| compound | space group | functional | formation energy from the elements [eV atom⁻¹] |
|---|---|---|---|
| Pb3Re3O11 | Pn-3, No. 201 | r²SCAN | -1.5 |
| RbAsCl6 | F-43m | r²SCAN+rVV10 | -1.1 |
| Hg2Ga4GeSiP8 | P-42m | HSE06 | -0.2 |
| PbSiAsO6 | P312 | r²SCAN+rVV10 | -1.9 |